{"formula": "In0.125Al0.875As0.3125P0.6875/AlP0.0625As0.9375 heterojunction, coherently strained to (001)-oriented GaAs", "xc": "HSE06 with spin–orbit coupling", "conduction band lineup (second layer measured from the first layer) [eV]": 0.179, "valence band lineup (first layer measured from the second layer) [eV]": -0.151, "calculated band gap Eg of the first layer [eV]": 1.959, "calculated band gap Eg of the second layer [eV]": 1.987}
{"formula": "Ge0.34375Si0.65625/Ge0.1875Si0.8125 heterojunction, coherently strained to (001)-oriented Si", "xc": "HSE06 with spin–orbit coupling", "conduction band lineup (second layer measured from the first layer) [eV]": -0.057, "valence band lineup (first layer measured from the second layer) [eV]": 0.162, "calculated band gap Eg of the first layer [eV]": 0.875, "calculated band gap Eg of the second layer [eV]": 0.980}
{"formula": "Al0.5625In0.4375As/Ga0.375In0.625P heterojunction, coherently strained to (001)-oriented In0.9375Ga0.0625P", "xc": "HSE06 with spin–orbit coupling", "conduction band lineup (second layer measured from the first layer) [eV]": -0.203, "valence band lineup (first layer measured from the second layer) [eV]": 0.027, "calculated band gap Eg of the first layer [eV]": 1.577, "calculated band gap Eg of the second layer [eV]": 1.401}
{"formula": "In0.5625Al0.1875Ga0.25As/Al0.75Ga0.25As0.5625Sb0.4375 heterojunction, coherently strained to (001)-oriented InP", "xc": "HSE06 with spin–orbit coupling", "conduction band lineup (second layer measured from the first layer) [eV]": 0.786, "valence band lineup (first layer measured from the second layer) [eV]": -0.124, "calculated band gap Eg of the first layer [eV]": 0.882, "calculated band gap Eg of the second layer [eV]": 1.544}
{"formula": "Ge0.375Si0.625/Sn0.125Si0.875 heterojunction, coherently strained to (001)-oriented Si", "xc": "HSE06 with spin–orbit coupling", "conduction band lineup (second layer measured from the first layer) [eV]": -0.158, "valence band lineup (first layer measured from the second layer) [eV]": -0.098, "calculated band gap Eg of the first layer [eV]": 0.856, "calculated band gap Eg of the second layer [eV]": 0.600}
{"formula": "Al0.0625In0.9375Sb/In0.875Al0.125As0.3125Sb0.6875 heterojunction, coherently strained to (001)-oriented InSb", "xc": "HSE06 with spin–orbit coupling", "remark": "a layer has next to no gap", "conduction band lineup (second layer measured from the first layer) [eV]": -0.261, "valence band lineup (first layer measured from the second layer) [eV]": 0.025, "calculated band gap Eg of the first layer [eV]": 0.160, "calculated band gap Eg of the second layer [eV]": -0.076}
{"formula": "KTaO3/PbSnO3 heterojunction, coherently strained to (001)-oriented PbSnO3", "xc": "a dielectric-dependent hybrid with spin–orbit coupling", "remark": "this method failed a lab check: barrier for electrons", "conduction band lineup (second layer measured from the first layer) [eV]": -0.088}
{"formula": "InP0.25As0.75/In0.5Al0.5As0.875P0.125 heterojunction, coherently strained to (001)-oriented InP", "xc": "HSE06 with spin–orbit coupling", "conduction band lineup (second layer measured from the first layer) [eV]": 0.624, "valence band lineup (first layer measured from the second layer) [eV]": 0.312, "calculated band gap Eg of the first layer [eV]": 0.570, "calculated band gap Eg of the second layer [eV]": 1.506}